Computed values

- CoPt$_2$ [I4/mmm, tetragonal]: r²SCAN K$_0$ 240 GPa
- BaRhGe$_2$ [Cmcm, orthorhombic]: r²SCAN shortest Rh–Ge bond length 2.48 Å, shortest Ba–Ge bond length 3.35 Å
- C$_{16}$H$_8$S$_4$Se$_4$ [P$\bar{1}$, triclinic]: r2SCAN+rVV10 average QTAIM charge of C -0.22 e, average QTAIM charge of H 0.09 e, average QTAIM charge of Se 0.39 e, average QTAIM charge of S 0.30 e
- Ba$_7$Sn(BO$_3$)$_6$ [R$\bar{3}$, rhombohedral]: r²SCAN number of electrons in occupied 5p states per Ba atom 5.9, Ba 5p-band center vs. VBM (occupied states) -10.44 eV, number of electrons in occupied 5s states per Sn atom 0.7, Sn 5s-band center vs. VBM (occupied states) -7.66 eV, number of electrons in occupied 5p states per Sn atom 1.0, Sn 5p-band center vs. VBM (occupied states) -5.21 eV